When Ti3InO6 (R3) is calculated with r²SCAN (remark: doubtful: it includes the strain energy of another functional's geometry), the formation energy referenced to the R-3c phases of Ti2O3 and In2O3 is 78.42 meV atom⁻¹.